With r2SCAN, we obtain for Ag3Al4Ca2Sn [No. 115] an average interband contribution to Im(ε) in the 800–2500 nm range of 29. With r2SCAN, we obtain for CCuMnY2 [No. 123] an average interband contribution to Im(ε) in the 800–2500 nm range of 24. Calculations on SrGaGe2 [P-3m1] with r2SCAN yield an average interband contribution to Im(ε) in the 800–2500 nm range of 6.7. With r2SCAN, we obtain for MnRu3Zr4 [No. 123] an average interband contribution to Im(ε) in the 800–2500 nm range of 38.